Computed values

cubic ZnO (zinc monoxide) (F4̄3m, no. 216) by GW (G₀W₀@PBEsol) => calculated smallest direct gap 1.972 eV; vs experiment: band gap = 3.27 eV (zinc blende)
orthorhombic ordered Sn₀.₁₂₅Ge₀.₁₂₅Si₀.₇₅ (Amm2, no. 38), -1.6% axial strain in the [010] direction by DFT-r2SCAN => calculated smallest direct gap 0.608 eV
hexagonal TiSiC₂ (P6₃mc, no. 186) by RPBE => calculated smallest direct gap 1.047 eV
cubic Al₂BiLaO₆ (Fm3̄m, no. 225) by HSE06@PBE => calculated smallest direct gap 3.812 eV
monoclinic ordered Ga₀.₅Al₀.₅N (Cm, no. 8), biaxial ε_∥ = +1%, (100) plane by PBE0@PBE => calculated smallest direct gap 4.816 eV
trigonal ordered Mg₀.₅Cd₀.₂₅Zn₀.₂₅O (P3m1, no. 156), P = 6 GPa by GW (G₀W₀@PBEsol) => calculated smallest direct gap 2.241 eV
rhombohedral MgSiO₃ (magnesium metasilicate) (R3c, no. 161), biaxial ε_∥ = +2.4%, (0001) plane by GW (G₀W₀@PBEsol) => calculated smallest direct gap 7.058 eV; vs experiment: unstrained MgSiO3 (enstatite, Pbca): band gap = 8.8 eV (300 K, normal-incidence specular reflectance)
orthorhombic MoW₂Si₆ (C222, no. 21), ε = -1.5% along [001], all other strain components zero by DFT-HSE06 => calculated smallest direct gap 0.937 eV
HfSnO4 (P-4m2) by GW (G₀W₀@PBE) => calculated smallest direct gap 3.043 eV
γ-trisilicon tetranitride, biaxial ε_∥ = +1.2%, (001) plane by HSE06@PBE => calculated smallest direct gap 4.492 eV; vs experiment: unstrained Si3N4 (c (cubic), Fd-3m): band gap = 4.8 eV
orthorhombic TiSnPb₂O₆ (Pmm2, no. 25) by GW (G₀W₀@PBEsol) => calculated smallest direct gap 3.262 eV
orthorhombic ordered Hf₀.₇₅Zr₀.₂₅O₂ (Amm2, no. 38), +1.6% equibiaxial strain in (100), other strain components zero by optB86b-vdW => calculated smallest direct gap 4.461 eV